At the TASK level, (V_S + Cl) near the interface of monolayer WS₂ with an overlying amorphous HfO₂ film (d = 1.5 Å from interface 1 into ML WS₂) (remark: one site in one model; includes a wider rearrangement of the stack; its depth differs with its charge; the same calculation in HSE06 missed its lab check) shows a transition level above valence band of monolayer WS2 (+1/-1) of 1.41 eV and a transition level above valence band of monolayer WS2 (-1/-2) of 1.53 eV.